Calculated properties

amorphous In-Ga-Zn oxide (In:Ga:Zn = 1:4:1), O atom (bonded to 1 In and 2 Ga; 3.84 Å from the defect) at an O vacancy (charge 0; the missing O was bonded to 1 In and 3 Ga; nearest metals Ga at 1.5 Å, Ga at 2.0 Å, Ga at 2.4 Å, In at 2.5 Å and Ga at 3.2 Å) by HSE06 on r2SCAN geometries (remark: such values missed their lab check; a learned potential made the glass) -> quadrupole coupling C_Q of ¹⁷O 4.25 MHz
amorphous multicomponent oxide with In, Ga and Zn cations in a mole ratio of 1:3:2, Zn atom (neighbours O at 1.95, 2.01 and 2.08 Å; H at 1.63 Å; nearest metal Zn at 2.64 Å; 1.63 Å from the defect) at an O vacancy holding one H (charge +1; as H on metal; the missing O was bonded to 1 Ga and 3 Zn; nearest metals Zn at 1.9 Å, Zn at 1.9 Å, Ga at 2.4 Å, Zn at 3.0 Å and Ga at 3.4 Å) by LAK on r2SCAN geometries (remark: such values missed their lab check; a learned potential made the glass) -> quadrupole coupling C_Q of ⁶⁷Zn 22.4 MHz, field-gradient asymmetry η 0.87
gaseous PH2(SiMe3), name: (trimethylsilyl)phosphine by binary-encounter-Bethe (BEB) theory on G0W0 levels//ωB97X-D3(BJ) (remark: not checked against measurements) -> electron-impact ionization rate coefficient (Maxwellian electrons, kT = 2 eV) 5.1e-16 m³/s, electron-impact ionization rate coefficient (Maxwellian electrons, kT = 3 eV) 4.1e-15 m³/s, electron-impact ionization rate coefficient (Maxwellian electrons, kT = 5 eV) 2.7e-14 m³/s, electron-impact ionization rate coefficient (Maxwellian electrons, kT = 10 eV) 1.3e-13 m³/s
V_O near the a-Al2O3/1L-MoS2 interface, Al2O3 (amorphous), 4.4 Å in from interface 1, site with aluminum coordination 3, μe at the valence band top of MoS2 (monolayer), energy referred to O2 molecules by HISS (remark: one site in one model; includes a wider rearrangement of the stack; not converged with the cell's size; a lower structure may be missing; not checked against measurements) -> formation energy (charge +2) 1.34 eV
the reaction TiCpCl3* → TiCl3* + (Cp)* on Al-terminated Al3Ti(110) precovered with 17.1 H per nm², 1.4 nm² cell by r2SCAN+rVV10//rev-vdW-DF2 (remark: the same calculation in rev-vdW-DF2 missed its lab check on clean surfaces' barriers; the layer rearranges into a higher form than its reference, and a lower one may exist; the search may have missed a lower arrangement of the layer; the path may rise further; any barrier to entering the layer is left out; only an estimate, as no saddle converged) -> energy of the transition state relative to the gas-phase reactant -0.11 eV
sapphire (aluminum(III) oxide), interstitial Ag, charge 0, spin 1/2, about C3 symmetry, nucleus: Al with 3 O at 1.78 Å and 1 Ag at 2.17 Å, with the most spin by PBEsol on HSE06 geometries (remark: this charge is never the stable one) -> quadrupole coupling eQVzz/h of ²⁷Al -15.4 MHz, net spin on the atom (in its Voronoi cell) 0.246 electrons
HfO2 (Pca21), Si on Hf's site next to interstitial O, charge -1, spin 1/2, about C1 symmetry, nucleus: Hf with 8 O at 2.12 to 2.44 Å, 2.26 Å from the atom with the most spin by hybrid DFT (HSE06) (remark: this charge is never the stable one; the electron may be partly the host's own; the isotropic part lacks core polarization) -> isotropic ¹⁷⁷Hf hyperfine coupling a -17.9 MHz, axial ¹⁷⁷Hf hyperfine coupling b (A∥ = a + 2b) -0.92 MHz
zinc-blende SiGe, complex formed by Ga replacing Si and interstitial O, an ordered alloy, charge -1, Cs symmetry, local vibrational mode: the 3rd highest of 3, in a phonon gap by RPBE at r2SCAN's lattice (remark: its lab check passed, but had no case like this) -> harmonic wavenumber (64-site cell, one k-point) 251 cm-1
O vacancy near the amorphous La2O3/amorphous SiO2 interface, interface 1, depth 4.4 Å into a-SiO2, 2 silicon neighbors by hybrid DFT (HSE06) (remark: one site in one model; shallow levels aren't counted; includes a wider rearrangement of the stack) -> stable charge with the Fermi level at the VBM of amorphous La2O3 2 e, stable charge with the Fermi level at the CBM of amorphous La2O3 0.00 e
adsorbate-free MgO(100), reaction MgCl2(NMe3)* + NMe3(g) → MgCl2(NMe3)2* at a top Mg atom (originally bonded to 5 O), in-plane supercell area: 1.41 nm2 by HSE06-D3(BJ)//r2SCAN+rVV10 (remark: not checked against measurements; a state may be metastable) -> reaction energy of the ligand's uptake -0.29 eV
amorphous In-Ga-O with In:Ga = 1:5, O atom (bonded to 3 Ga; to 2 Ga without the defect; 2.30 Å from the defect) at an O vacancy holding one H (charge -1; as H on metal; the missing O was bonded to 3 Ga; nearest metals Ga at 1.6 Å, Ga at 1.8 Å, Ga at 2.5 Å, Ga at 3.4 Å and Ga at 3.6 Å) by DFT (r2SCAN) (remark: not checked against measurements; a learned potential made the glass; metals trap two of the electrons, and in HSE06 such forms are almost never as stable as charge +1; without the cell's charged background, about 0.2 eV higher per unit of positive charge; with the core hole its sign may differ) -> initial-state O 1s binding-energy shift (relative to its element's mean in the defect-free film) -0.01 eV, initial-state O 1s binding-energy shift (relative to the same atom without the defect) 0.18 eV
amorphous In-Ga-O with In:Ga = 3:1, O atom (bonded to 2 In and 1 Ga; to 1 In and 2 Ga without the defect; 2.75 Å from the defect) at an O vacancy holding one H (charge -1; as H on metal; the missing O was bonded to 2 In and 2 Ga; nearest metals Ga at 1.8 Å, In at 2.3 Å, In at 2.6 Å, Ga at 3.4 Å and Ga at 3.5 Å) by DFT (r2SCAN) (remark: not checked against measurements; a learned potential made the glass; the structure isn't a minimum in HSE06; it may ionize in a larger cell; metals trap two of the electrons, and in HSE06 such forms are almost never as stable as charge +1; includes a lasting rearrangement of the glass; without the cell's charged background, about 0.2 eV higher per unit of positive charge; with the core hole its sign may differ) -> initial-state O 1s binding-energy shift (relative to its element's mean in the defect-free film) -0.15 eV, initial-state O 1s binding-energy shift (relative to the same atom without the defect) -0.30 eV
monoclinic ZrO2 (P21/c), Ti on Zr's site next to interstitial O, charge -1, spin 1/2, about C1 symmetry, nucleus: Zr with 8 O at 2.07 to 2.35 Å, 2.13 Å from the atom with the most spin by PBEsol on HSE06 geometries (remark: this charge is never the stable one; the isotropic part lacks core polarization) -> axial ⁹¹Zr hyperfine coupling b (A∥ = a + 2b) 0.33 MHz
zinc-blende ZnS (F-43m, #216), interstitial Mg, lowest-energy structure on the migration pathway by DFT (r2SCAN) (remark: a rival form or path lies close; not checked against measurements) -> relaxation volume (charge +2, Fermi level at the valence band top) 26.4 Å³, relaxation volume (charge +2, Fermi level at the conduction band bottom) 45.2 Å³
alpha-quartz germanium(IV) oxide (P3121, #152), interstitial B, lowest-energy structure on the migration pathway by hybrid DFT (HSE06) (remark: depends on the cell's size; a rival form or path lies close; not checked against measurements) -> lowest principal value of the elastic dipole (positive if it expands the crystal) (charge +3, Fermi level at the valence band top) -10.7 eV, middle principal value of the elastic dipole (positive if it expands the crystal) (charge +3, Fermi level at the valence band top) -3.4 eV, highest principal value of the elastic dipole (positive if it expands the crystal) (charge +3, Fermi level at the valence band top) 0.2 eV
O-vacancy defect near the HfO2(100) (orthorhombic)/Al2O3 (amorphous) interface, interface 1, depth 1.3 Å into a-Al2O3, 3 aluminum neighbors by DFT (r2SCAN) (remark: one site in one model; a metastable level in HSE06; the same calculation in HSE06 missed its lab check) -> transition level above valence band of orthorhombic HfO2 (+1/0) 2.62 eV
Mo3Si (trimolybdenum silicide) (Pm-3n, #223), Pt replacing Si by RPBE on r2SCAN geometries (remark: not checked against measurements) -> solution energy (against bulk Pt and bulk Si) 0.78 eV
InP (indium monophosphide), As replacing In, 1 × 10²⁰ cm⁻³ defects in the +1 charge state, 1 unpaired electron each, excluding scattering by free carriers by PBEsol (partly with r2SCAN force constants) + T-matrix and Boltzmann transport (remark: the same calculation in r2SCAN missed its lab check on dopants that give free carriers; the defect's scattering is probably a little low; leaves out scattering by the defect's spin or reorientation; from a small supercell, whose images affect the defect strongly) -> lattice thermal conductivity at 300 K (with only the defect's force-constant change) 20.7 W/(m K)
a-SiO2 with 4.1 OH/nm², etch step (*O)3Si(OH) + HF(g) + NH3(g) → (*O)2SiF(OH) + *OH + NH3(g) (HF breaking the Si-O back bond, with NH3 as the proton's relay), Si site with initial Si–O bond lengths of 1.59, 1.61, 1.64 and 1.65 Å, cell area 1.45 nm² by RPBE//r2SCAN+rVV10 (remark: r2SCAN+rVV10 missed its lab check on barriers; one patch of a glass that a learned potential made; one site of one small amorphous model; the surface is metastable, as it has a lower form) -> activation barrier (from the adsorbed state) 1.10 eV, transition-state energy (relative to the separated reactants) -0.10 eV, reverse barrier (from the adsorbed products) 1.54 eV, overall barrier (largest rise from any state to a later one, desorption included) 1.10 eV
amorphous In-Zn oxide (In:Zn = 1:3), O atom (bonded to 1 In and 3 Zn; 3.16 Å from the defect) at an O vacancy holding two H (charge 0; as two H on metals; the missing O was bonded to 4 Zn; nearest metals Zn at 1.7 Å, Zn at 2.0 Å, Zn at 2.5 Å, Zn at 3.1 Å and Zn at 3.4 Å) by DFT (r2SCAN) (remark: such values missed their lab check; a learned potential made the glass; includes a lasting rearrangement of the glass) -> quadrupole coupling C_Q of ¹⁷O -3.06 MHz, field-gradient asymmetry η 0.41
CH2CHNCH2 on Al-terminated Ni2Al3(10-11) by detailed balance with unit sticking on r2SCAN+rVV10//rev-vdW-DF2 (remark: the same calculation in rev-vdW-DF2 missed its lab check on binding energies) -> log10 of the desorption rate constant in s⁻¹ (200 °C) -17.5, log10 of the desorption rate constant in s⁻¹ (300 °C) -11.2, log10 of the desorption rate constant in s⁻¹ (400 °C) -6.7
fluorinated β-Ga2O3(010) with 11.6×10¹⁴ F/cm², ligand transfer F* + TiBr4 → Br* + TiFBr3, which hands Br to a top Ga atom (originally bonded to 3 F and 2 O), in-plane supercell area: 1.37 nm2 by rev-vdW-DF2//r2SCAN+rVV10 (remark: not checked against measurements; the surface is metastable, as it has a lower form) -> energy of the most strongly bound state found (relative to the separated reactants) -2.00 eV, reaction energy (from the most strongly bound state found to the separated products) 1.24 eV
Al3Ru2 (I4/mmm, #139), Y diffusion by exchange with a vacancy, replacing aluminum, with an aluminum-site vacancy as its partner by optB86b-vdW on r2SCAN geometries (remark: not checked against measurements) -> solute-vacancy binding energy (positive if they attract) 0.31 eV
HfZrO4 (hafnium zirconate) (Pc, #7), complex formed by C replacing O and N replacing O, polar orthorhombic phase, Hf and Zr in alternate (001) planes, charge +3, at a 4-fold site of O and a 3-fold site of O, C1 symmetry, local vibrational mode: the highest of 3, shared by the defect's C and N by PBEsol at r2SCAN's lattice (remark: its lab check passed, but had no case like this; the structure may be metastable in r2SCAN) -> harmonic wavenumber 1387 cm-1